With DFT-PBE, we obtain for rhombohedral Zn2PbGeO6 (R3) a calculated band gap of 0.40 eV.